DFT results

When the (100) surface of Fe3Pt2Ni in C2/m (19.2 Å film) is calculated with DFT-PBEsol, the mean density of states in a window of roughly ±0.2 eV centred on EF is 0.764 states/eV per atom, the spin polarization near the Fermi level is -52.37 % and the largest on-site spin moment is 2.889 Bohr magnetons.
We ran DFT-PBEsol on Tl2CdGeS4 in I-42m and found that its volume per atom is 24.0 Å3/atom.
We ran DFT-r2SCAN on the (110) surface of RuCoCuAl in F-43m (8.2 Å film) and found that its mean density of states in a window of roughly ±0.2 eV centred on EF is 0.623 states/eV per atom, its spin polarization near the Fermi level is -35.39 % and its largest on-site spin moment is 1.935 Bohr magnetons.
We ran MACE-MPA-0 (machine-learned potential) on HfTaSi in I4/mmm and found that its volume per atom is 17.7 Å3/atom.
When the (001) surface of ZrCuSi in Pnma (14.4 Å film) is calculated with DFT-HSE06, the electron work function is 3.28 eV.
We ran DFT-r2SCAN on substitutional Al on the B site (AlB) (9-fold site) in Ta3B4 in Immm (1 in 20) and found that its mean density of states in a window of roughly ±0.4 eV centred on EF is 0.270 states/eV per atom.
We ran DFT-PBEsol on substitutional N on the C site (NC) (site 6 of 6) in Si2C3 in Cm (1 in 30) (remark: doubtful: the cell isn't fully relaxed) and found that its calculated maximum gap around the Fermi energy is 0.421 eV and its calculated HOMO-LUMO energy gap ΔEHL is 0.017 eV.
When InGaSSe in Pmn21 is calculated with DFT-HSE06, the calculated smallest valence-to-conduction band gap at the same k-point is 2.304 eV.
We ran DFT-r2SCAN on neutral Ti on the Mo site (TiMo) in Ti2MoAu in P4/mmm (32-atom cell) and found that its mean density of states in a window of roughly ±0.4 eV centred on EF is 0.876 states/eV per atom.
When a neutral Ge vacancy in Y4Pd3Ge in Pmm2 (32-atom cell) is calculated with MVS, the mean density of states in a window of roughly ±0.4 eV centred on EF is 0.654 states/eV per atom.
When Hf3VCo4Si4 in Pm is calculated with DFT-r2SCAN, the mean nearest-neighbour (NN) distance of hafnium for a coordination number of 16 is 2.925 angstrom and the mean nearest-neighbour (NN) distance of vanadium for a coordination number of 16 is 2.881 angstrom.
We ran PET-OMat-S (machine-learned potential) on Hf8Au2SiGeC4 in Imm2 and found that its S-wave velocity of the polycrystalline material is 2.468 km s⁻¹ and its θD from elastic constants is 324.0 K.
When substitutional Pb on the As site (PbAs) in La4SnAsS2 in P2/m (1 in 4) is calculated with PET-MAD-S 1.6 (machine-learned potential), the energy of substitution is 2.44 eV.
We ran BEEF-vdW on the (010) surface of ScBiS2 in C2/c (9.1 Å film) and found that its mean density of states in a window of roughly ±0.4 eV centred on EF is 0.255 states/eV per atom.
We ran r2SCAN+D3(BJ) on substitutional P on the N site (PN) (site 4 of 4) in ZrTi2N3 in P-3m1 (1 in 24) and found that its mean density of states in a window of roughly ±0.4 eV centred on EF is 0.386 states/eV per atom.
We ran DFT-PBEsol on the (010) surface of AgZnInTe3 in Cm (8.9 Å film) and found that its surface energy per unit area is 0.28 J m-2.
We ran DFT-r2SCAN on the neutral Al vacancy (VAl) (next to 11 Al, 1 Cu, 1 Ir and 2 Pt) in IrPt2CuAl8 in C222 (36-atom cell) and found that its mean density of states in a window of roughly ±0.4 eV centred on EF is 0.350 states/eV per atom.
When C substituting for O (next to 1 Sn) in Ruddlesden-Popper Ba2SnO4 in I4/mmm (5% C) is calculated with DFT-HSE06, the calculated maximum gap around the Fermi energy is 2.540 eV, the calculated HOMO-LUMO energy gap ΔEHL is 2.540 eV, the total magnetic moment per cell is 2 Bohr magnetons and the largest on-site spin moment is 1.194 Bohr magnetons.
We ran r2SCAN+SOC on substitutional Ag on the Zn site (AgZn) (site 3 of 3) in Ti2Zn5Sn in Pbam (1 in 20) (remark: doubtful: it includes the strain energy of another functional's geometry) and found that its energy of substitution is 0.62 eV.
When Co2Cu3Al2 in R3m is calculated with PBEsol+DMFT, the largest local d moment surviving at long times in the paramagnet is 1.247 Bohr magnetons, the maximum instantaneous local moment of a d shell is 1.753 Bohr magnetons and the m*/m_band is 2.714.
When the (11-20) surface of MgLaPt4Al2 in R-3m (8.6 Å film) is calculated with DFT-HSE06, the electron work function is 4.17 eV.
We ran DFT (LDA) on the (001) surface of AuAgIn in P4/nmm (8.7 Å film) and found that its calculated bandgap energy is 0.00 eV.
When In substituting for Al in NiCu2Al in P4/mmm (1 in 8) is calculated with DFT-r2SCAN, the lattice constant a is 3.555 angstrom, the unit-cell parameter c is 3.748 angstrom, the ⟨d⟩ from the doped site to its 12 NNs is 2.627 angstrom and the change in cell volume per atom is 1.916 %.
We ran DFT-PBEsol on the (110) surface of IrInO4 in I41md (7.0 Å film) and found that its surface energy per unit area is 1.26 J m-2.
We ran DFT-HSE06 on ScCu3Ga2 in P63/mmc (remark: doubtful: it includes the strain energy of another functional's geometry) and found that its E_form is -0.33 eV per atom.
When the (100) surface of BaBiS2F in P4/nmm (10.3 Å film) is calculated with vdW-DF3-opt1 (remark: doubtful: the gap is so narrow that the bands may be crossed or inverted), the calculated bandgap energy is 0.07 eV.
When Ti2Pt2InBi in I-42d is calculated with MACE-MPA-0+D3(BJ) (machine-learned potential), the volume per atom is 20.2 Å3/atom.
We ran DFT-PBEsol on the neutral Ba vacancy (VBa) in Ba2Pd3AgIn4 in C222 (30-atom cell, from the pure elements) and found that its defect formation energy is 3.06 eV.
When the (001) surface of Ta2Cr in I4/mmm (19.3 Å film) is calculated with PBEsol+DMFT, the calculated bandgap energy is 0.00 eV.
When the (110) surface of V5WRu4 in P4/mmm (6.3 Å film) is calculated with DFT-r2SCAN, the surface energy per unit area is 2.77 J m-2.
When the (11-20) surface of Mg6Pd2Cu in P-3m1 (9.1 Å film) is calculated with DFT-PBEsol, the electron work function is 3.90 eV.
We ran DFT-PBEsol on a neutral H interstitial in Ga3BAs4 in P3m1 (32-atom cell) and found that its mean density of states in a window of roughly ±0.4 eV centred on EF is 0.106 states/eV per atom.